Calculations on triclinic Zn4SnGeSi2N8 [P1] with PBE+D3 yield a volume of 11.6 Å³/atom.
With PBE, we obtain for a neutral V_Cu center in orthorhombic CuAl2 [Cmmm] (36-atom cell, Cu-rich) (remark: doubtful: it includes the strain energy of another functional's geometry) a formation energy of 0.77 eV.
Calculations on a (0001) slab of rhombohedral V2O3 (4.8 Å film) with PET-OMat-S (machine-learned potential) yield a surface energy of 1.31 J/m2.
With PBE, we obtain for a (11-20) slab of hexagonal ordered Hf0.5Zr0.5N [P-6m2] (7.9 Å film) a density of states within about 0.2 eV of the Fermi level of 0.521 states/eV per atom.